DFT results

Crystal & System & Functional & Vertical rise Δz of H at 83.64 fs [Å] \\
\hline
initially bare Si(100), with buckled dimers (p(2×2)), then modified (added HCl: 5.1 per nm²) & recoil ejection of H from the surface, kick along the outward normal to the H atom, which has 1 H-Si bond to the surface and lies 0.81 Å below the highest atom, 1.18 nm² cell at 0 K, one trajectory after a recoil of 3.906 eV & r²SCAN molecular dynamics & 3.52 \\